Simulation summary

| formula | space group | system | theory | direction-averaged surface stress (tensile positive) [N/m] |
|---|---|---|---|---|
| SnCuBi₂S₅ (100) | Cmc2₁ | SnCuBi2S5 termination above SnCuBi2S5 | r²SCAN | 0.5 |
| ZnBa₂O₂F₂ (001) | I4/mmm | F termination above Ba | r²SCAN | 0.8 |
| Pd₅ScS (101) | P4/mmm | half a plane of Pd termination above Pd and Pd | r²SCAN | 0.5 |
| AuCuSc₂ (111) | Fm-3m | half a plane of Cu termination above Sc | r²SCAN | 1.9 |
| Hf2ZrC3 | P-3m1 | (0001) surface, ending in half a plane of Zr over C | r²SCAN | -0.4 |
| SrTi4O8 | P-1 | (011) surface, ending in half a plane of O over half a plane of O and Ti | r2SCAN+U | 1.2 |
| Hf₄N (110) | Pm-3m | half a plane of Hf₂N termination above 2 Hf | r²SCAN | 0.6 |
| SnTa₆Sb (211) | Pm-3 | 2 Ta termination above Ta₂SnSb | r²SCAN | 1.7 |
| NiYb (001) | Pnma | NiYb termination above NiYb | r²SCAN | 0.8 |
| CuAl2-type NiTa₂ (211) | I4/mcm | Ni termination above Ta | r²SCAN | 3.2 |
| Ti4Ge3Si | P21/m | (100) surface, ending in Ti2GeSi over 2 Ge | r²SCAN | 1.7 |
| vacancy-ordered double perovskite Cs2SnCl6 | Fm-3m | (111) surface, ending in CsCl3 over Sn | r2SCAN+rVV10 | 0.1 |